DFT (r2SCAN) gives a (11-2)-oriented surface of CaScO(AsO4) in C2/c, monoclinic (O termination above O and O, from the bulk band edges) an electron affinity (EA) of 4.17 eV.

r2SCAN with HSE06 band edges predicts that a lithium-for-strontium substitution (LiSr) in double perovskite Sr2ScTaO6 in P21/c, monoclinic has an unpaired-electron count n_unp at a net charge of +1 of 0.00, an unpaired-electron count n_unp at a net charge of 0 of 1 and an unpaired-electron count n_unp at a net charge of -1 of 0.00.